Computed values

When Rb2Cu2Cl5 (#46) is calculated with r2SCAN+rVV10, the net magnetization is 0.033 T and the Fermi-level spin polarization is -81 %.